{"formula": "Co4GeSi3", "sg": "R3", "case": "+2% uniaxial strain along [1-100], other dimensions held", "xc": "GGA-PBE", "elastic strain energy [meV per atom]": 4.338, "uniaxial stress (tension positive) [GPa]": 6.288}
{"formula": "GaBPAs", "sg": "R3m", "xc": "MACE-MPA-0 (machine-learned potential)", "softest optical mode frequency at q = 0 (negative if unstable) [cm-1]": 97.14}
{"formula": "PbSn3O4", "case": "two-dimensional structure, uniaxial strain of +1.2% parallel to the shortest primitive vector", "xc": "HSE06@PBE", "computed energy band gap [eV]": 3.32}
{"formula": "TiTaRu2", "sg": "P4/mmm", "case": "at 8 GPa", "xc": "GGA-PBE", "cell volume per atom [Å³ per atom]": 14.8}
{"formula": "ZrPtS2Se2", "case": "two-dimensional structure, biaxial strain ε_∥ = +1.6%", "xc": "SevenNet-0 (machine-learned potential)", "elastic strain energy [meV per atom]": 2.824, "mean in-plane 2D stress (positive = tensile) [N/m]": 0.732}
{"formula": "Cd2Hg2SeSTe2", "sg": "Pmm2", "case": "-1.5% biaxial strain parallel to (010)", "xc": "GGA-PBEsol", "cell volume per atom [Å³ per atom]": 29.9}
{"formula": "BaSnTi2O6", "sg": "P4mm", "xc": "SevenNet-0+D3(BJ) (machine-learned potential)", "remark": "doubtful: it relaxed to a cell whose proportions differ from the given one's by over 8%; without LO-TO splitting", "ω_max(Γ) [cm-1]": 804}
{"formula": "SnZn3Hf4O12", "sg": "Im-3", "case": "uniaxial ε_[110] = +2.4%, ε_⊥ = 0", "xc": "LDA", "computed energy band gap [eV]": 3.47}